## TlNa₂PS₄ (I4̄2m)
HSE06 results
theoretical smallest direct gap: 3.905 eV

## BaPdF6 (Fm-3m)
evGW0@PBEsol results
theoretical smallest direct gap: 6.831 eV

## SiGeN₂O (P2₁)
PBEsol results
mean electronic relative permittivity: 3.742
long-wavelength refractive index (mean over directions): 1.934

## Hg2Zn2Se3Te (Cm), +1.2% biaxial strain in the (001) plane
Stillinger-Weber (force field) results
volume: 27.1 Å³/atom

## MnFeLaSi₂ (I4̄m2)
PBEsol+SOC results
density of states within about 0.2 eV of the Fermi level: 0.589 states/eV per atom
largest spin moment on one atom: 2.719 μB
largest orbital moment on one atom, in size: 0.032 μB

## W₃TeSe₈ (R3̄m)
r²SCAN+rVV10 results
volume: 23.1 Å³/atom

## Ti3C2N (P-3m1), on the lattice of Zr3C2N
PBEsol results
remark: without LO-TO splitting
top optical phonon: 508 cm-1

## In₃MgBa (I4̄m2)
MACE-MPA-0 (machine-learned potential) results
remark: without LO-TO splitting
top optical phonon: 169 cm-1

## Cu₂LaP₂ (I4/mmm)
r²SCAN results
resistivity times mean free path, ρλ (along c): 12.35 10⁻¹⁶ Ω m²

## SnZnSe₃ (R3̄)
SevenNet-0 (machine-learned potential) results
shear modulus (Hill average): 7.74 GPa
Young's modulus (Hill average): 20.11 GPa
elastic constant C11: 67.71 GPa
elastic constant C12: 30.74 GPa
elastic constant C13: 2.76 GPa
elastic constant C33: 10.28 GPa

## Pt₄V₃Ta (I4/mmm)
r²SCAN results
density of states within about 0.4 eV of the Fermi level: 0.723 states/eV per atom
highest zone-centre vibration of the computed cell: 261.7 cm⁻¹
energy of mixing from VPt and TaPt in the P4/mmm structure: 5.693 meV/atom

## Sr5Al (R32)
PBEsol results
remark: doubtful: the average over energy may be far from the value at the Fermi level itself, and can even change the other way
density of states within about 0.2 eV of the Fermi level: 1.275 states/eV per atom

## Sr₂Ba₂AsSbI₂ (P2/m), lattice fixed to that of Ba₂Sr₂AsSbBr₂
HSE06 results
remark: without LO-TO splitting
top optical phonon: 153 cm-1

## VCr2Co6Al3 (Immm)
r²SCAN+rVV10 results
density of states within about 0.4 eV of the Fermi level: 0.534 states/eV per atom
spin polarisation near the Fermi level: 83.47 %
largest spin moment on one atom: 1.947 μB
energy of mixing from CrCo2Al and VCo2Al in the Fm-3m structure: -16.09 meV/atom

## Ta5Ti3C4 (Cm)
r²SCAN+SOC results
remark: doubtful: the cell and its end members may not have kept one structure
energy of mixing from Ti2C and Ta2C in the P-3m1 structure: 5.762 meV/atom

## Si₅C (P3m1), +1.6% biaxial strain parallel to (0001), zero out-of-plane strain
r²SCAN+rVV10 results
density of states within about 0.2 eV of the Fermi level: 0.048 states/eV per atom
energy relative to the unstrained cell: 6.197 meV/atom
mean in-plane stress, positive in tension: 3.704 GPa